Computed values

crystal	space group	functional	result
YRh4Zn8	I4/mmm, No. 139	r2SCAN	interband imaginary permittivity ε″ at 0.5 eV 122; interband imaginary permittivity ε″ at 0.75 eV 45; interband imaginary permittivity ε″ at 1 eV 28; interband imaginary permittivity ε″ at 1.25 eV 17; interband imaginary permittivity ε″ at 1.5 eV 12; interband imaginary permittivity ε″ at 2 eV 10
Sc6Rh5Al7	P63/mcm, No. 193	r2SCAN	interband imaginary permittivity ε″ at 0.5 eV 77; interband imaginary permittivity ε″ at 0.75 eV 54; interband imaginary permittivity ε″ at 1 eV 38; interband imaginary permittivity ε″ at 1.25 eV 40; interband imaginary permittivity ε″ at 1.5 eV 31; interband imaginary permittivity ε″ at 2 eV 16
LaPdPtSb2	P4/nmm, No. 129	r2SCAN	interband imaginary permittivity ε″ at 0.5 eV 58; interband imaginary permittivity ε″ at 0.75 eV 45; interband imaginary permittivity ε″ at 1 eV 25; interband imaginary permittivity ε″ at 1.25 eV 17; interband imaginary permittivity ε″ at 1.5 eV 14; interband imaginary permittivity ε″ at 2 eV 18
MgVNi2	P4/mmm, No. 123	r2SCAN	interband imaginary permittivity ε″ at 3 eV 25; interband imaginary permittivity ε″ at 5 eV 6.0
CaMg2Pd3	P4/mmm	r2SCAN	interband imaginary permittivity ε″ at 0.5 eV 71; interband imaginary permittivity ε″ at 0.75 eV 40; interband imaginary permittivity ε″ at 1 eV 16; interband imaginary permittivity ε″ at 1.25 eV 9.3; interband imaginary permittivity ε″ at 1.5 eV 7.1; interband imaginary permittivity ε″ at 2 eV 8.8
Au4InSb	Cm	r2SCAN	interband imaginary permittivity ε″ at 0.5 eV 51; interband imaginary permittivity ε″ at 0.75 eV 40; interband imaginary permittivity ε″ at 1 eV 45; interband imaginary permittivity ε″ at 1.25 eV 55; interband imaginary permittivity ε″ at 1.5 eV 37; interband imaginary permittivity ε″ at 2 eV 20
AcOsSi2	P21/m, No. 11	r2SCAN	interband imaginary permittivity ε″ at 3 eV 14; interband imaginary permittivity ε″ at 5 eV 9.7
CsAuCl3	Pm-3m	r2SCAN+rVV10	interband imaginary permittivity ε″ at 3 eV 0.74; interband imaginary permittivity ε″ at 5 eV 1.2